[r2SCAN+D3(BJ)] PbH3F2NOS (space group P-1), at 0.5 GPa (remark: doubtful): hole mass (harmonic mean over directions) = 4.025 m_e
[GGA-PBEsol] trigonal ZrSi4C5 (space group P3m1, no. 156) (remark: doubtful): hole mass (harmonic mean over directions) = 0.524 m_e
[r²SCAN] monoclinic GaAl7P2As6 (space group Pm, no. 6), (100)-plane biaxial strain: -2%: hole mass (harmonic mean over directions) = 0.285 m_e, energy relative to the unstrained cell = 8.461 meV/atom, mean in-plane stress, positive in tension = -3.084 GPa
[TM] LiLuS2 (space group R-3m), -4.5% biaxial strain in the (0001) plane: hole mass (harmonic mean over directions) = 0.517 m_e, energy relative to the unstrained cell = 47.64 meV/atom, mean in-plane stress, positive in tension = -8.474 GPa